Relaxed structures from a DFT study of a free-standing (100) film of 6 cation layers cut from β (C2/m) Ga2O3; indexed on a 12.2 × 3.0 × 5.8 Å cell, 2×1 cell, with 1 × (O replaced by 2 Cl) on each face per 35 Å² cell

They can include metastable forms, forms that only their symmetry keeps from distorting, and reference structures, such as a clean host or a free molecule. Many lattices were held, and may come from another functional. Learned potentials proposed many of the starting structures, and made any amorphous part.

A film (4 Cl, 24 Ga and 34 O atoms), relaxed in r2SCAN+rVV10:
62
Lattice="6.0842 0 0 0 5.8131 0 0 0 34.9" pbc="T T F"
Cl 6.003 3.276 7.016
Cl 1.641 1.121 8.765
Ga 5.941 3.123 9.18
O 4.547 1.772 9.443
O 4.497 4.369 9.508
O 1.555 3.947 9.59
Ga 3.176 3.034 9.761
Ga 4.564 0.179 10.374
Ga 1.526 5.543 10.508
O 6.081 0.056 11.432
O 3.053 0.046 11.454
O 6.074 2.871 11.486
O 3.048 2.835 11.618
Ga 1.466 2.869 12.564
Ga 4.616 2.901 12.591
O 1.517 4.509 13.42
Ga 3.048 5.71 13.397
Ga 6.081 5.718 13.393
O 4.57 4.506 13.488
O 1.514 1.289 13.562
O 4.573 1.293 13.56
O 0.004 0.122 15.397
O 3.039 0.119 15.389
O 0.002 2.735 15.469
O 3.042 2.73 15.473
Ga 1.521 1.519 15.556
Ga 4.565 1.52 15.556
Ga 0.001 4.339 16.365
Ga 3.042 4.336 16.363
O 1.522 4.376 17.401
O 4.563 4.378 17.399
O 1.522 1.392 17.488
O 4.563 1.392 17.488
Ga 0.001 1.435 18.524
Ga 3.042 1.432 18.526
Ga 1.521 4.252 19.334
Ga 4.562 4.252 19.329
O 0 3.042 19.415
O 3.042 3.037 19.421
O 0 5.648 19.493
O 3.041 5.642 19.486
O 1.525 4.481 21.346
O 4.557 4.488 21.329
O 1.528 1.267 21.375
O 4.553 1.273 21.403
Ga 3.043 0.057 21.484
Ga 6.08 0.074 21.481
Ga 1.575 2.854 22.297
Ga 4.508 2.886 22.297
O 0.002 2.877 23.261
O 3.04 2.918 23.388
O 6.08 5.801 23.429
O 3.04 0.007 23.452
Ga 1.518 5.511 24.391
Ga 4.563 0.147 24.497
Ga 5.954 3.017 25.123
O 1.488 3.929 25.336
O 4.575 1.754 25.404
O 4.632 4.353 25.396
Ga 3.191 3.105 25.717
Cl 1.39 1.104 26.118
Cl 3.161 3.206 27.884

A film (4 Cl, 24 Ga and 34 O atoms), relaxed in r2SCAN+rVV10:
62
Lattice="6.0842 0 0 0 5.8131 0 0 0 34.9" pbc="T T F"
Cl 5.954 2.569 7.013
Cl 1.659 4.662 8.775
Ga 5.932 2.661 9.181
O 4.491 1.414 9.5
O 4.552 4.013 9.494
O 1.551 1.837 9.557
Ga 3.169 2.752 9.77
Ga 4.561 5.62 10.399
Ga 1.523 0.256 10.502
O 0.002 5.756 11.442
O 0 2.844 11.507
O 3.044 5.776 11.467
O 3.037 2.887 11.633
Ga 1.465 2.908 12.598
Ga 4.615 2.877 12.597
Ga 3.043 5.687 13.414
Ga 6.081 5.705 13.41
O 1.514 1.281 13.547
O 1.512 4.495 13.521
O 4.571 4.49 13.491
O 4.566 1.274 13.565
O 3.04 0.115 15.401
O 6.082 0.121 15.408
O 3.039 2.721 15.477
O 6.082 2.725 15.472
Ga 1.518 1.51 15.559
Ga 4.561 1.511 15.565
Ga 3.037 4.327 16.368
Ga 6.083 4.33 16.366
O 1.517 4.369 17.405
O 4.56 4.369 17.401
O 1.518 1.388 17.493
O 4.559 1.388 17.496
Ga 3.037 1.427 18.532
Ga 6.082 1.43 18.53
Ga 1.517 4.247 19.339
Ga 4.559 4.246 19.332
O 3.038 3.032 19.426
O 6.08 3.036 19.421
O 3.037 5.635 19.489
O 6.079 5.641 19.496
O 4.552 4.483 21.333
O 1.522 1.261 21.376
O 4.548 1.267 21.407
O 1.52 4.476 21.35
Ga 3.038 0.052 21.487
Ga 6.075 0.067 21.484
Ga 1.569 2.848 22.298
Ga 4.502 2.881 22.301
O 6.081 2.872 23.265
O 3.033 2.914 23.39
O 6.075 5.795 23.432
O 3.032 0.002 23.456
Ga 1.512 5.503 24.396
Ga 4.557 0.14 24.5
Ga 5.95 3.009 25.127
O 1.484 3.923 25.343
O 4.566 1.748 25.402
O 4.627 4.346 25.399
Ga 3.187 3.099 25.72
Cl 1.373 1.099 26.122
Cl 3.17 3.184 27.887
